DFT results

DFT-r2SCAN predicts that the (011) face of CoRuP₂ [P2₁/m] (spin-unpolarized) has an E_surf of 1.3 J/m².

DFT-HSE06 gives GdSiS₃ [P2₁/c] a calculated band gap Eg of 3.0 eV.

DFT-r2SCAN predicts that the (021) face of Cu₃NiO₆ [Cmmm] has an E_surf of 1.2 J/m².

r2SCAN+D4 gives HgMo₂O₇ [Cmc2₁] a density of 6.67 g/cm3 and an energy above the lowest-energy combination of other phases of 129 meV per atom.